We ran HISS on Cd<sub>2</sub>SeS (P3m1) and found that its calculated energy band gap is 2.1 eV. We ran DFT-LDA on CsIF<sub>6</sub> (R-3) (+2% (10-10) biaxial strain, out-of-plane dimension fixed) and found that its calculated energy band gap is 3.8 eV. We ran r²SCAN on O3-NaCoO2 (R-3m) (+2% biaxial strain in the (0001) plane, other dimensions held) and found that its calculated energy band gap is 1.6 eV. When B<sub>6</sub>NP<sub>5</sub> (Pmm2) is calculated with evGW0@PBEsol, the calculated energy band gap is 1.7 eV.